{"compound": "fluorite TiO₂", "method": "DFT-PBE", "formation energy [eV per atom]": -2.74, "experiment": "TiO2 (phase not stated): formation enthalpy -3.246 eV/atom (298.15 K)"}
{"compound": "Co2 Li1 Sn1", "space_group": "Fm-3m", "method": "DFT-r2SCAN", "volume [Å³ per atom]": 13.5}
{"compound": "ordered NaI₀.₂₅Cl₀.₇₅", "space_group": "P6₃/mmc", "method": "DFT-PBE", "formation energy [eV per atom]": -1.65}
{"compound": "Sr3LaN6", "space_group": "R3c", "method": "DFT-r2SCAN", "calculated band gap [eV]": 0.00}
{"compound": "Co1 Pt1", "space_group": "Pnma", "method": "DFT-PBE", "formation energy [eV per atom]": -0.07, "experiment": "Co1 Pt1 (P4/mmm): formation enthalpy -26.8 kJ/mol, or -0.139 eV/atom (ordered)"}
{"compound": "Cr1 Cs1 S2", "space_group": "Immm", "method": "r2SCAN+rVV10", "largest atomic moment [μB]": 2.40, "magnetisation [T]": 0.00, "lead of parallel spins over the best other order [meV per magnetic atom]": -111}
{"compound": "Ag1 Au1 F4", "space_group": "I4/mcm", "system": "gap: HSE06", "method": "the Bethe-Salpeter equation (on r2SCAN's bands)", "binding energy of the lowest singlet exciton by the Bethe-Salpeter equation [eV]": 0.957, "height of the first bright exciton above the lowest singlet [meV]": 349, "total oscillator strength of the first bright exciton [per nm³]": 0.46, "best-polarised oscillator strength of the first bright exciton [per nm³]": 0.7, "height of the lowest singlet exciton above the lowest triplet [meV]": 398.5}
{"compound": "Na2GeS3", "space_group": "Cmc21", "method": "r2SCAN+rVV10", "formation energy [eV per atom]": -0.97}
{"compound": "NaBa2ZrN3", "space_group": "P4/nmm", "system": "no spin", "method": "DFT-r2SCAN", "calculated band gap [eV]": 0.52}
{"compound": "Cu1 O3 V1", "space_group": "C2/m", "method": "DFT-r2SCAN", "net magnetic moment [μB per atom]": 0.00}
{"compound": "Ba2Zn3As2O2", "space_group": "I4/mmm", "method": "DFT-r2SCAN", "bulk modulus [GPa]": 69}
{"compound": "Ba4 Cu2 Mo1 O10 Zn1", "space_group": "Fmm2", "method": "DFT-r2SCAN", "formation energy [eV per atom]": -2.04}